Computed values

* Rb2VSe3 (space group C2/m), (11-1) surface, slab: large: the study of adsorption in HSE06+D4 (starting from r²SCAN+rVV10's structures) adsorption energy of H by HSE06+D4 -0.03 eV
* (0001)-oriented AgHf8C4Br8 surface (space group P-3m1): the study of adsorption in HSE06+D4 (starting from r²SCAN's structures) adsorption energy of H by HSE06+D4 -0.52 eV, adsorption energy of OH by HSE06+D4 -0.01 eV, adsorption energy of H less that of OH by HSE06+D4 -0.51 eV
* (100)-oriented W5ReSi12 surface (space group Cmmm): the study of adsorption in HSE06+D4 (starting from r²SCAN's structures) adsorption energy of H by HSE06+D4 -0.85 eV, adsorption energy of Cl by HSE06+D4 -1.42 eV, adsorption energy of H less that of Cl by HSE06+D4 0.57 eV
* (001)-oriented Ta3Ru12Ga10Ge surface (space group Amm2): the study of adsorption in HSE06+D4 (starting from r²SCAN's structures) adsorption energy of H by HSE06+D4 -0.62 eV
* (210)-oriented HfGe surface (space group Pnma): the study of adsorption in HSE06+D4 (starting from r²SCAN's structures) adsorption energy of H by HSE06+D4 -0.35 eV, adsorption energy of N by HSE06+D4 -0.88 eV, adsorption energy of H less that of N by HSE06+D4 0.53 eV
* Ni2Cu4Zn5Ga2 (space group R-3m), (01-111) surface: the study of adsorption in HSE06+D4 (starting from r²SCAN's structures) adsorption energy of H by HSE06+D4 -0.60 eV, adsorption energy of CO by HSE06+D4 -1.67 eV, adsorption energy of H less that of CO by HSE06+D4 1.06 eV
* (10-10)-oriented NiAs-type IrSn surface: the study of adsorption in HSE06+D4 (starting from r²SCAN's structures) adsorption energy of H by HSE06+D4 -0.87 eV, adsorption energy of CO by HSE06+D4 -2.20 eV, adsorption energy of H less that of CO by HSE06+D4 1.34 eV
* (0001)-oriented Hf4In3C2 surface (space group P63/mmc): the study of adsorption in HSE06+D4 (starting from r²SCAN's structures) adsorption energy of H by HSE06+D4 0.34 eV
* (11-20)-oriented B17N15 surface (space group R3m), slab: large: the study of adsorption in HSE06+D4 (starting from r²SCAN's structures) adsorption energy of H by HSE06+D4 0.03 eV
* (0001)-oriented PtIn surface (space group P6/mmm), slab: large: the study of adsorption in HSE06+D4 (starting from r²SCAN's structures) adsorption energy of H by HSE06+D4 -0.71 eV
* (010)-oriented VAuB surface (space group Cmcm): the study of adsorption in HSE06+D4 (starting from r²SCAN's structures) adsorption energy of H by HSE06+D4 -0.45 eV
* (100)-oriented Ga2Al5IrO12 surface (space group P-1): the study of adsorption in HSE06+D4 (starting from r²SCAN's structures) adsorption energy of H by HSE06+D4 1.96 eV